formula, space group, system, method, result, experimental value
monoclinic W2Ru2CN, "Pm, No. 6", -, r²SCAN, theoretical density 14.16 g cm⁻³; average nearest-neighbor distance 2.073 angstrom; a-axis length 4.916 angstrom; b lattice parameter 2.905 angstrom; cell length c 5.158 angstrom; conventional-cell β 108.5 degrees, -
orthorhombic Sr2ZrO4, "Pbam, No. 55", -, r²SCAN, theoretical density 5.232 g cm⁻³; average nearest-neighbor distance 2.220 angstrom; a-axis length 6.052 angstrom; b lattice parameter 10.25 angstrom; cell length c 3.381 angstrom; mean distance between the zirconium site and the 6 closest atoms 2.145 angstrom, -
Ta3Mo, Immm, -, r²SCAN, theoretical density 15.27 g cm⁻³; average nearest-neighbor distance 2.761 angstrom; a-axis length 3.241 angstrom; b lattice parameter 4.635 angstrom; cell length c 9.247 angstrom; mean distance between the Ta site and its first-shell neighbors 2.955 angstrom, -
zinc-blende BeS, F-43m, +2% uniaxial strain along [001], r²SCAN, theoretical density 2.337 g cm⁻³; average nearest-neighbor distance 2.117 angstrom; smallest first-neighbour distance of sulfur 2.117 angstrom; longest S bond length in the first coordination shell 2.117 angstrom; mean transverse strain ε_trans -0.539 %, "unstrained BeS (ZnS type, F-43m): density 2.36 g/cm³"
hexagonal rhodium monophosphide (RhP), "P63/mmc, No. 194", -, r²SCAN, theoretical density 7.705 g cm⁻³; average nearest-neighbor distance 2.437 angstrom; a-axis length 3.528 angstrom; cell length c 5.355 angstrom; mean distance between the phosphorus site and the 6 closest atoms 2.437 angstrom, -
tetragonal ordered GaP0.2As0.8, "I-4, No. 82", -, r²SCAN, theoretical density 5.078 g cm⁻³; average nearest-neighbor distance 2.410 angstrom; a-axis length 8.889 angstrom; cell length c 5.622 angstrom; mean distance between the gallium site and the 4 closest atoms 2.435 angstrom, -
orthorhombic ordered Ga0.375Al0.625, "Cmmm, No. 65", -, r²SCAN, theoretical density 4.357 g cm⁻³, -
tetragonal ordered In0.5Al0.5Bi, "I-42d, No. 122", -, r²SCAN, theoretical density 6.598 g cm⁻³; average nearest-neighbor distance 2.802 angstrom; a-axis length 6.561 angstrom; cell length c 13.09 angstrom; mean distance between the aluminum site and the 4 closest atoms 2.762 angstrom, -
tetragonal V2Ir3Si, "P4/mmm, No. 123", -, r²SCAN, theoretical density 14.58 g cm⁻³; average nearest-neighbor distance 2.567 angstrom; a-axis length 2.773 angstrom; cell length c 10.47 angstrom; mean distance between the silicon site and the 12 closest atoms 2.575 angstrom, -
rhombohedral ordered CdS0.25Se0.5Te0.25, "R3m, No. 160", -, r²SCAN, theoretical density 6.772 g cm⁻³; average nearest-neighbor distance 2.837 angstrom; a-axis length 4.040 angstrom; cell length c 39.93 angstrom; mean distance between the cadmium site and the 6 closest atoms 2.867 angstrom, -
Ta4Pt, R-3m, -, r²SCAN, theoretical density 17.61 g cm⁻³; average nearest-neighbor distance 2.784 angstrom; a-axis length 4.622 angstrom; cell length c 14.05 angstrom; mean distance between the tantalum site and the 14 closest atoms 3.010 angstrom, -
trigonal HfSn2SSe5, "P3m1, No. 156", -, r2SCAN+rVV10, theoretical density 6.121 g cm⁻³; average nearest-neighbor distance 2.670 angstrom; a-axis length 3.773 angstrom; cell length c 18.54 angstrom; mean distance between the hafnium site and the 6 closest atoms 2.674 angstrom, -
monoclinic K2ThCl4IBr, "Cm, No. 8", -, HSE, theoretical density 3.194 g cm⁻³; average nearest-neighbor distance 2.879 angstrom; b lattice parameter 7.443 angstrom; cell length c 6.435 angstrom; conventional-cell β 102.1 degrees; mean distance between the K site and its first-shell neighbors 3.801 angstrom, -
rhombohedral SrAu2Ga, "R-3m, No. 166", -, GGA-PBEsol, theoretical density 9.887 g cm⁻³; average nearest-neighbor distance 2.808 angstrom; a-axis length 4.495 angstrom; cell length c 15.87 angstrom; mean distance between the gold site and the 6 closest atoms 2.760 angstrom, -
trigonal CaAg2Se2, "P-3m1, No. 164", -, HSE, theoretical density 5.882 g cm⁻³; average nearest-neighbor distance 2.797 angstrom; a-axis length 4.362 angstrom; cell length c 7.089 angstrom; mean distance between the calcium site and the 6 closest atoms 2.988 angstrom, -
tetragonal PtCd3, "P4/mmm, No. 123", -, r²SCAN, theoretical density 11.46 g cm⁻³; average nearest-neighbor distance 2.900 angstrom; a-axis length 3.096 angstrom; cell length c 8.050 angstrom; mean distance between the cadmium site and the 12 closest atoms 3.049 angstrom, -
tetragonal Cu2CdPbS4, "I-42m, No. 121", -, r²SCAN, theoretical density 5.408 g cm⁻³; average nearest-neighbor distance 2.371 angstrom; a-axis length 5.637 angstrom; cell length c 11.11 angstrom; mean distance between the lead site and the 4 closest atoms 2.593 angstrom, -
rhombohedral Ag2SrGeCl6, "R3, No. 146", -, r²SCAN, theoretical density 3.681 g cm⁻³; average nearest-neighbor distance 2.644 angstrom; a-axis length 7.014 angstrom; cell length c 18.70 angstrom; mean distance between the strontium site and the 6 closest atoms 2.907 angstrom, -
tetragonal ordered RbBaAs0.5Sb0.5, "P4mm, No. 99", -, HSE, theoretical density 3.708 g cm⁻³; average nearest-neighbor distance 3.386 angstrom; a-axis length 5.837 angstrom; cell length c 8.442 angstrom; mean distance between the barium site and the 4 closest atoms 3.374 angstrom, -
orthorhombic Cd2HfO4, "Cmmm, No. 65", -, r²SCAN, theoretical density 8.052 g cm⁻³; average nearest-neighbor distance 2.092 angstrom; a-axis length 5.765 angstrom; b lattice parameter 10.15 angstrom; cell length c 3.295 angstrom; mean Cd–neighbor distance (4 nearest neighbors) 2.200 angstrom, -
tetragonal AuAlSe2, "P42/m, No. 84", -, r²SCAN, theoretical density 5.415 g cm⁻³; average nearest-neighbor distance 2.432 angstrom; a-axis length 6.099 angstrom; cell length c 6.296 angstrom; mean distance between the gold site and the 2 closest atoms 2.435 angstrom, -
hexagonal Na3Sb, P63/mmc, -, GGA-PBEsol, theoretical density 2.754 g cm⁻³; average nearest-neighbor distance 3.101 angstrom; a-axis length 5.306 angstrom; cell length c 9.435 angstrom; mean distance between the Na site and its first-shell neighbors 3.369 angstrom, "density 2.67 g/cm³ (hexagonal, calculated from crystal structure), a = 5.366 Å (Na3As type)"
orthorhombic WTi2Si6, "C222, No. 21", -, r²SCAN, theoretical density 6.029 g cm⁻³; average nearest-neighbor distance 2.535 angstrom; a-axis length 4.689 angstrom; b lattice parameter 8.118 angstrom; cell length c 6.485 angstrom; mean distance between the titanium site and the 10 closest atoms 2.648 angstrom, -
hexagonal Ti2NbCu6, "P6/mmm, No. 191", -, r²SCAN, theoretical density 7.988 g cm⁻³; average nearest-neighbor distance 2.457 angstrom; a-axis length 7.335 angstrom; cell length c 2.543 angstrom; mean distance between the niobium site and the 14 closest atoms 2.737 angstrom, -